BEEF-vdW gives a GeSiCSn(0 1 0) slab (#25) (13.2 Å thick film) a work function of 4.42 eV.

HSE06 gives an InCoSc3(10-10) slab (#194) (17.7 Å thick film) a work function of 3.37 eV.

r²SCAN predicts that the (11-20) surface of MoN2 (P-6m2) (5.8 Å film) has a work function of 3.32 eV.

GGA-PBEsol predicts that an Al5Rh4Ru(1 0 1) slab (#123) (5.8 Å thick film) has a work function of 4.11 eV.

HSE06 predicts that a W2VGe3Si3(1 1 0) slab (#107) (6.8 Å thick film) has a work function of 4.27 eV.

GGA-PBEsol gives a Pd2LaBaP2(11-20) slab (#164) (8.4 Å thick film) a work function of 3.54 eV.

LDA+SOC gives the (100) surface of SnAs (I4mm) (9.9 Å film) a work function of 4.95 eV.

HSE06 predicts that the (001) surface of La2Au (Pnma) (14.1 Å film) has a work function of 2.46 eV.

r²SCAN predicts that a (11-20) film of MgYAu4Zn2 (about 9 Å thick, with Ag for the outermost Au) has a work function of 4.01 eV.

r2SCAN+rVV10 gives a NiCoGe(1 1 0) slab (#26) (10.0 Å thick film) a work function of 4.84 eV.

r²SCAN gives the (001) surface of TaNi6Cu5 (P2/m) (18.4 Å film) a work function of 4.85 eV.

v2-sregTM predicts that a Se atom occupying a Te lattice site (Se_{Te}) (5-fold site) in a sheet of InSbTe2 (1-in-16 replacement) has a work function of 3.98 eV.

r2SCAN+D3(BJ)-ATM+SOC predicts that the (110) surface of LaRhGe (I41md) (12.2 Å film) has a work function of 3.42 eV.

BEEF-vdW predicts that an AgPt2Sc4(10-11) slab (#166) (11.8 Å thick film) has a work function of 3.34 eV.

r²SCAN gives a (110) slab of ZnCo2Si (≈11-Å-thick layer with the outermost Co substituted by Fe, indices in the ordered crystal's lattice basis) (remark: doubtful) a work function of 4.62 eV.

vdW-DF2 gives an Al6CuCo5(0 1 0) slab (#65) (6.1 Å thick film) a work function of 4.91 eV.

HSE06 predicts that a (0001) slab of Zn2IrGe (≈8-Å-thick layer with the outermost Zn substituted by Hg, indices in the ordered crystal's lattice basis) has a work function of 5.13 eV.

HSE12s predicts that an Al5Co4Ir(1 1 0) slab (#123) (8.1 Å thick film) has a work function of 4.69 eV.

r2SCAN-L predicts that a VAl2O5(0 0 1) slab (#63) (14.3 Å thick film) has a work function of 5.36 eV.

HSE06 predicts that a (110) slab of ordered PdIn0.5Al0.5 (ca. 9 Å thick) has a work function of 4.61 eV.

WC predicts that the (001) surface of YCoAl2 (Cmcm) (7.0 Å film) has a work function of 3.77 eV.

GGA-PBEsol predicts that a Bi2SnZr6(10-10) slab (#189) (13.3 Å thick film) has a work function of 3.71 eV.

MVS gives a MoTaN(1 0 1) slab (#129) (11.4 Å thick film) a work function of 4.68 eV.

rMS-RPBEl predicts that a PdSe(11-20) slab (#160) (5.3 Å thick film) has a work function of 4.97 eV.